{"compound": "C18H15ISn", "space_group": "P-1", "method": "r2SCAN+rVV10", "formation energy [eV per atom]": 0.03}
{"compound": "YCoIn", "space_group": "C2/m", "method": "r2SCAN", "formation energy [eV per atom]": -0.33}
{"compound": "hexagonal Cu2 Sc1 Zn9", "space_group": "P6/mmm", "method": "r2SCAN", "formation energy [eV per atom]": -0.14}
{"compound": "monoclinic P5 Yb1", "space_group": "P21", "method": "r2SCAN", "formation energy [eV per atom]": -0.54}